Calculated properties

With HSE06, we obtain for ZrNbMoN3 (space group P-3m1, trigonal) a density of states within about 0.4 eV of the Fermi level of 0.328 states/eV per atom. With HSE06, we obtain for Cu8GaAl2 (space group P-1, triclinic) a density of states within about 0.4 eV of the Fermi level of 0.212 states/eV per atom. With HSE06, we obtain for a neutral Sr vacancy (site 2 of 2) in Sr3Cu4As4 (space group P-3m1) (33-atom cell) a density of states within about 0.4 eV of the Fermi level of 0.334 states/eV per atom. With r2SCAN, we obtain for a neutral Te-site vacancy (V_Te) (site 3 of 4) in Ba2GeTe5 (space group Cm, monoclinic) (32-atom cell) a density of states within about 0.4 eV of the Fermi level of 0.112 states/eV per atom. Calculations on Ru substituting for Co (site 4 of 7) in Co7Ni2Cu (space group P3m1) (14.3% Ru) with HISS yield a density of states within about 0.4 eV of the Fermi level of 0.338 states/eV per atom, a spin polarisation near the Fermi level of -29.64 %, a net spin moment of the cell of 15.1 μB and a largest spin moment on one atom of 2.271 μB. Calculations on a neutral Mg vacancy in MgWPt2 (space group P4/mmm) (32-atom cell) with MS0 yield a density of states within about 0.4 eV of the Fermi level of 0.463 states/eV per atom. With r2SCAN+rVV10, we obtain for a neutral O interstitial defect (O_i) in Ti2CSb (space group R-3m, rhombohedral) (28-atom cell) a density of states within about 0.4 eV of the Fermi level of 0.663 states/eV per atom. With PBEsol+D3(BJ), we obtain for a neutral Ga-site vacancy (V_Ga) (5-fold site) in SrAg3Ga9 (space group P-1, triclinic) (26-atom cell) (remark: doubtful: a label or description may not fit the structure that was computed) a density of states within about 0.4 eV of the Fermi level of 0.333 states/eV per atom. With r2SCAN+SOC, we obtain for K substituting for Nb (8-fold site) in Nb5Si3 (space group P63/mcm) (1 in 20) a density of states within about 0.4 eV of the Fermi level of 0.642 states/eV per atom. Calculations on Ga2NAs (space group Pmc21) with sX-LDA yield a density of states within about 0.4 eV of the Fermi level of 0.030 states/eV per atom. With r2SCAN+rVV10, we obtain for Fe substituting for Ga (Fe_Ga) in hexagonal Mn3Ga (1 in 6) (remark: not the ground state) a density of states within about 0.4 eV of the Fermi level of 0.664 states/eV per atom, a spin polarisation near the Fermi level of -45.42 %, a net spin moment of the cell of 68.08 μB and a largest spin moment on one atom of 3.750 μB. With vdW-DF3-opt1, we obtain for Ti substituting for Nb (Ti_Nb) (site 2 of 2) in NbSe2 (space group P63/mmc, hexagonal) (25% Ti) a density of states within about 0.4 eV of the Fermi level of 0.599 states/eV per atom. With HSE06, we obtain for Sr substituting for Ba (Sr_Ba) in Ba6Pt2Au (space group P-31m, trigonal) (1 in 18) a density of states within about 0.4 eV of the Fermi level of 0.585 states/eV per atom. Calculations on a neutral Ta-site vacancy (V_Ta) (next to 3 Hf, 4 Si and 8 Ta) in HfTa3Si2 (space group Fmm2, orthorhombic) (36-atom cell) with r2SCAN yield a density of states within about 0.4 eV of the Fermi level of 0.508 states/eV per atom. Calculations on Hf4Nb2C3N3 (space group P2/m, monoclinic) with LDA yield a density of states within about 0.4 eV of the Fermi level of 0.278 states/eV per atom. With r2SCAN, we obtain for a two-dimensional (2D) nanosheet of GeTiTe3 a density of states within about 0.4 eV of the Fermi level of 0.427 states/eV per atom, a spin polarisation near the Fermi level of 83.58 % and a largest spin moment on one atom of 0.942 μB. With r2SCAN+SOC, we obtain for a neutral Ag-on-Al antisite (5-fold site) in BaAgAl3 (space group I4mm) (25-atom cell) a density of states within about 0.4 eV of the Fermi level of 0.399 states/eV per atom. Calculations on Ta substituting for Ca (Ta_Ca) (4-fold site) in Ca5Pd2 (space group P-1, triclinic) (1 in 20) with optB88-vdW yield a density of states within about 0.4 eV of the Fermi level of 0.750 states/eV per atom. With r2SCAN+rVV10, we obtain for Cd substituting for In (Cd_In) (next to 8 In and 4 Y) in YScIn6 (space group P4/mmm, tetragonal) (1 in 24) a density of states within about 0.4 eV of the Fermi level of 0.396 states/eV per atom. Calculations on V5Mo (space group P-3m1, trigonal) with PBEsol yield a density of states within about 0.4 eV of the Fermi level of 1.378 states/eV per atom. With PBEsol, we obtain for VNi6Si (space group P4/mmm, tetragonal) a density of states within about 0.4 eV of the Fermi level of 0.838 states/eV per atom. With WC, we obtain for MnAl (space group Pm-3m, cubic) a density of states within about 0.4 eV of the Fermi level of 0.973 states/eV per atom, a spin polarisation near the Fermi level of -74.75 % and a largest spin moment on one atom of 1.808 μB. In the lab, MnAl (τ, P4/mmm) shows an ordered moment of 1.94 μB (for Mn). Calculations on O substituting for N (O_N) (next to 3 Mo and 3 Ru) in Mo2CrRuN4 (space group P-3m1, trigonal) (1 in 16) with HISS yield a density of states within about 0.4 eV of the Fermi level of 0.181 states/eV per atom, a spin polarisation near the Fermi level of -15.38 %, a net spin moment of the cell of 10.42 μB and a largest spin moment on one atom of 2.634 μB. Calculations on Al substituting for Si in Pt5PbSi (space group P4/mmm) (1 in 4) with r2SCAN+rVV10+SOC yield a density of states within about 0.4 eV of the Fermi level of 0.302 states/eV per atom.